{"compound": "MoO4Zn", "space_group": "P21/c", "system": "(001) biaxial strain, ε = -1%", "method": "DFT (PBEsol)", "mean electronic relative permittivity": 2.434, "long-wavelength refractive index (mean over directions)": 1.560}
{"compound": "Cu3S4Ti", "space_group": "P-43m", "method": "SOGGA", "remark": "doubtful: the average over energy may be far from the value at the Fermi level itself, and can even change the other way", "density of states within about 0.2 eV of the Fermi level [states/eV per atom]": 0.948}
{"compound": "ordered ZnSn0.5Si0.5N2", "space_group": "I-4", "system": "(001) biaxial strain, ε = +2%", "method": "MACE-MPA-0 (machine-learned potential)", "volume [Å³/atom]": 12}
{"compound": "Ag2Mg2P4Sr3", "space_group": "P-3m1", "method": "r2SCAN meta-GGA", "computed band gap [eV]": 0.6}
{"compound": "ordered In0.75Al0.25As0.5P0.5", "space_group": "P3m1", "method": "HSE06 hybrid DFT", "energy of formation [eV/atom]": -0.4}
{"compound": "CdInTi10", "space_group": "C2/m", "method": "r2SCAN meta-GGA", "computed band gap [eV]": 0.0}
{"compound": "O4ScTa", "space_group": "I41md", "method": "TASK", "mean electron mass [m_e]": 1.06}
{"compound": "SrCaO2", "space_group": "R-3m", "system": "-3% biaxial strain in the (11-20) plane", "method": "r2SCAN meta-GGA", "computed smallest direct gap [eV]": 3.954}
{"compound": "W4Si3Ge", "space_group": "C2/m", "system": "on the lattice of Ti4Si3Ge", "method": "DFT (PBEsol)", "remark": "doubtful: a control may not isolate what it is meant to, or may not be quite as described", "density of states within about 0.2 eV of the Fermi level [states/eV per atom]": 0.721}
{"compound": "CGe4", "space_group": "R3m", "system": "(0001) biaxial strain, ε = +2%", "method": "r2SCAN meta-GGA", "strain normal to the (0001) plane [%]": -0.656}
{"compound": "As3BiGa4", "space_group": "P-43m", "method": "GAM", "lowest optical phonon at the zone centre (negative if imaginary) [cm⁻¹]": 59.99}
{"compound": "AgI6LaLi2", "space_group": "P-3m1", "method": "DFT (PBEsol)", "mean electron mass [m_e]": 2.48}